Calculated properties

## initially bare Si(100), with buckled dimers (p(2×2)), after adsorbing 5.1 Cl per nm², reaction HCl(g) → Cl(surface) + 1/2 H2(g), 1.18 nm² cell
rev-vdW-DF2//r²SCAN+rVV10 results
remark: r2SCAN+rVV10 missed its lab check on metals
mean ΔE_rxn from zero up to this coverage: -1.75 eV

## Cu(100) slab, initially bare, with Cl surface coverage of 15.8 atoms per square nanometre, reaction 1/2 Cl2(g) → Cl(surface), surface unit cell of 1.01 nm²
r²SCAN+rVV10 results
remark: this method missed its lab check; a rebuilt layer, which a real surface needn't reach
mean ΔE_rxn from zero up to this coverage: -1.65 eV
coverage-averaged reaction energy, 11.8 nm⁻² → this coverage: -1.00 eV

## Al(111) slab, initially bare, with F surface coverage of 1.2 atoms per square nanometre, reaction F(g) → F(surface), surface unit cell of 0.83 nm²
r²SCAN+rVV10 results
remark: this method missed its lab check
mean ΔE_rxn from zero up to this coverage: -5.06 eV

## (100)-(2×1) Si0.5Ge0.5 with a single H on each dimer atom, after trading 3.3 H per nm² for Br, reaction H(surface) + 1/2 Br2(g) → Br(surface) + 1/2 H2(g), surface unit cell of 1.23 nm²
HSE06//r²SCAN+rVV10 results
remark: r2SCAN+rVV10 missed its lab check on metals; one random arrangement of the alloy
mean ΔE_rxn from zero up to this coverage: -1.26 eV

## amorphous HfO2, initial OH coverage 6.7 nm⁻², adsorbed HF amount 1.7 nm⁻², reaction HF(g) → HF(surface, split or whole), surface unit cell of 1.20 nm²
r²SCAN+rVV10 results
remark: not checked against measurements; a rebuilt layer, which a real surface needn't reach; one patch of a glass that a learned potential made
mean ΔE_rxn from zero up to this coverage: -1.68 eV
coverage-averaged reaction energy, 0.8 nm⁻² → this coverage: -1.67 eV

## initially bare (110)-oriented InP after a surface uptake of 8.2 × 10¹⁴ HF/cm², reaction HF(g) → HF(surface, split or whole), surface unit cell of 1.47 nm²
HSE06//r²SCAN+rVV10 results
remark: r2SCAN+rVV10 missed its lab check on metals; a rebuilt layer, which a real surface needn't reach
mean ΔE_rxn from zero up to this coverage: -0.70 eV
coverage-averaged reaction energy, 6.1 nm⁻² → this coverage: -0.39 eV

## rearranged, initially bare β-Si3N4(0001) with 2.0 N/nm² each replaced by 3 F, reaction N(surface) + 3/2 F2(g) → 3 F(surface) + 1/2 N2(g), surface unit cell of 1.50 nm²
r²SCAN+rVV10 results
remark: not checked against measurements; a rebuilt layer, which a real surface needn't reach; its edge-sharing tetrahedra may be unusually reactive
mean ΔE_rxn from zero up to this coverage: -16.72 eV

## surface obtained from bare a-InGaZnO4 by exchanging 7.7 O per nm² for 2 F apiece, reaction O(surface) + 2 HF(g) → 2 F(surface) + H2O(g), surface unit cell of 1.16 nm²
r²SCAN+rVV10 results
remark: not checked against measurements; a rebuilt layer, which a real surface needn't reach; one patch of a glass that a learned potential made
mean ΔE_rxn from zero up to this coverage: -1.81 eV
coverage-averaged reaction energy, 6.0 nm⁻² → this coverage: -1.53 eV